Compound  Symmetry  Case  Method  Remark  Result
gas-phase reaction BBr3(thf) → BBr3 + THF  -  thf: tetrahydrofuran  PBE0-D3(BJ)  this method missed its lab check  bond dissociation enthalpy at 298 K 76.4 kJ/mol; reaction entropy at 298 K and 1 bar 176 J/(mol K)
amorphous SiOₓ with x = 1.75 (modelled as Si40O70)  -  reaction Si-Si + HF → Si-F + H-Si of one molecule with one Si-Si bond, at one 2.29 Å bond picked for a low transition state, with the attacked Si bonded to 3 O and 1 Si, and the leaving Si to 3 O and 1 Si at angles of 100°, 109° and 120° to the bond  transition-state theory on r²SCAN+rVV10  not checked against measurements; the glass is a bond-switching model; other bonds change too; may be several orders of magnitude too high; no tunnelling or back reaction  log10 of the rate constant in s⁻¹ (once the molecule is beside the bond, 25 °C) -2.6; log10 of the rate per bond in s⁻¹ (in equilibrium with the gas at 1 bar, 25 °C) -12.3
amorphous organosilicate dielectric (SiCOH) averaging 0.67 methyl groups per silicon atom (simulated as Si₂₇C₁₈O₄₅H₅₄)  -  reaction Si-O + H2S → Si-SH + H-O of one molecule with one Si-O bond, attack on Si bonded to 3 O and 1 C, cleaving one 1.63 Å bond to O that bridges 2 Si at 140°, site chosen for low TS energy  r²SCAN+rVV10  this method missed its lab check on reaction energies; the glass is a bond-switching model  reaction energy (from the free gas and the empty glass, negative if favourable) 0.15 eV
wz-GaN:Mg,Si with 4.17% Mg and 4.17% Si as percentages of all cation sites  -  zero external stress, random alloy modelled by one Ga₄₄Mg₂Si₂N₄₈ SQS  r²SCAN+rVV10  not checked against measurements  lattice constant a 3.173 Å; lattice constant c 5.165 Å
gas-phase dissociation Ir(acac)(cod) → Ir(cod) + acac  -  acac: acetylacetonato, cod: 1,5-cyclooctadiene  ωB97M-V//ωB97X-D3(BJ)  not checked against measurements  bond dissociation energy at 0 K 5.15 eV
gas-phase dissociative ionization e⁻ + Ga(C5Me5)Me → GaMe⁺ + C5Me5 + 2 e⁻  -  -  PBE0-D3(BJ)//ωB97X-D3(BJ)  not checked against measurements  thermochemical threshold energy at 0 K 8.82 eV
the aqueous cleavage of the Si-N bond of Si(NH2)(OH)2-NH2 (a cluster model of silicon nitride) by H3PO4  -  3 further explicit waters, etchant at 1 mol/L, associative path  ωB97M-V/C-PCM//B3LYP-D4  this method missed its lab check  Gibbs energy of the reactant complex relative to the separated reactants (25 °C) -17.6 kJ/mol; Gibbs energy of the first transition state relative to the separated reactants (Si-O forms, 25 °C) 4.0 kJ/mol; Gibbs energy of the first intermediate relative to the separated reactants (adduct, 25 °C) -29.9 kJ/mol; Gibbs energy of the second transition state relative to the separated reactants (2 H transfers, 25 °C) -13.3 kJ/mol; Gibbs energy of the second intermediate relative to the separated reactants (adduct, 25 °C) -59.7 kJ/mol; Gibbs energy of the third transition state relative to the separated reactants (Si-N breaks, 25 °C) -29.6 kJ/mol
4H-carborundum  P6₃mc  N–N defect pair (N_C–Nᵢ), 4H polytype, charge +1, spin 1/2, on the quasi-cubic site of C, about Cs symmetry, nucleus: N with 4 Si at 1.85 to 1.92 Å, part of the defect, 3.78 Å from the atom with the most spin  DD-PBE0 on HSE06 geometries  -  isotropic ¹⁴N hyperfine coupling a 7.66 MHz; axial ¹⁴N hyperfine coupling b (A∥ = a + 2b) 0.65 MHz; quadrupole coupling eQVzz/h of ¹⁴N -0.97 MHz; net spin on the atom (in its Voronoi cell) 0.012 electrons
gaseous OsBr3  -  name: osmium tribromide  ωB97X-D3(BJ)  -  zero-point energy 0.064 eV
clean InN(11-20)  -  reaction Ge (adatom) + In (top layer) → Ge (top layer) + In (adatom) (an adatom's exchange into the top layer), 1.40 nm² cell  rev-vdW-DF2//r²SCAN+rVV10  not checked against measurements  activation barrier 0.68 eV; reverse barrier (from an intermediate) 2.03 eV
amorphous organosilicate dielectric (SiCOH) averaging 0.33 methyl groups per silicon atom (simulated as Si₃₀C₁₀O₅₅H₃₀)  -  reaction Si-O + HCl → Si-Cl + H-O of one molecule with one Si-O bond, in the transition state, for a 1.63 Å bond chosen as representative, where the Si under attack is bound to 3 O and 1 C and the departing O to 2 Si at 144° to the bond  r²SCAN+rVV10  the glass is a bond-switching model; the highest of 2 saddles  imaginary wavenumber with the rest of the glass held still 226 cm-1; distance from the attacked Si to the leaving O 1.91 Å; distance from the attacked Si to the molecule's Cl 2.26 Å; distance from the molecule's Cl to the transferred H 3.02 Å; distance from the leaving O to the transferred H 0.97 Å
HI on the bare (101) surface of anatase TiO₂  -  non-dissociative adsorption, θ = 0.86 nm⁻²  HSE06-D3//r²SCAN+rVV10  not checked against measurements; at best metastable, as a reacted form is lower in r2SCAN+rVV10  adsorption energy (negative if bound) -0.64 eV
clean Ru(101̄0)  -  aniline adsorbed, 0.92 nm² periodic slab model  transition-state theory on rev-vdW-DF2//r²SCAN+rVV10  this method missed its lab check on desorption; its electronic state is in doubt; r2SCAN+rVV10's magnetism here may be an artefact  Arrhenius activation energy of molecular desorption (250 °C) 2.87 eV; log10 of the rate constant of molecular desorption in s⁻¹ (150 °C) -14.9; log10 of the rate constant of molecular desorption in s⁻¹ (250 °C) -8.3; log10 of the rate constant of molecular desorption in s⁻¹ (350 °C) -3.9; log10 of the rate constant of molecular desorption in s⁻¹ (450 °C) -0.7
electron-impact cracking of ZnCl₂(C₂H₄) gas to ZnCl(C₂H₄)⁺ + Cl + 2e⁻  -  -  B2GP-PLYP-D3(BJ)//ωB97X-D3(BJ)  not checked against measurements  thermochemical threshold energy at 0 K 10.98 eV
Mo-on-Mo(110) thermal ALD with (C5H5)Mo(CO)2NO dosed before H₂O in each cycle  -  doses: 10 Pa for 2 s then 100 Pa for 10 s, with 5 s purges  a mean-field microkinetic model on rev-vdW-DF2 (worse than guessing on published processes)  this model missed its lab check; the model has no sink for the precursor's carbon, so any that stays limits growth; saturation is unsure, as dense layers rebuild the surface; no growth of Mo, with solid C favoured; that may be false, as this functional puts deposition too far uphill  net Mo growth per cycle (100 °C) 0.00 atoms/nm²; net Mo growth per cycle (200 °C) 0.00 atoms/nm²
bare Ru(0001) versus amorphous SiO2 with 4.1 OH per nm²  -  initial uptake of bis(cyclopentadienyl)ruthenium after the inhibitor trimethoxy(propyl)silane (100 Pa; a layer with a one-molecule gap in each cell wherever it stays), precursor at 10 Pa  transition-state theory on rev-vdW-DF2//r²SCAN+rVV10 (no better than guessing on published processes)  this method missed its lab check on sticking probabilities; first steps on ideal surfaces, not a film's selectivity; one patch of a glass that a learned potential made; the slab has a lower form; this approach missed its lab check on selectivity; uptake on Ru(0001) is rough  log10 of the uptake rate on Ru(0001) over that on SiO2 (150 °C) 14.7; log10 of the uptake rate on Ru(0001) over that on SiO2 (250 °C) 10.9; log10 of the uptake rate on Ru(0001) over that on SiO2 (350 °C) 8.4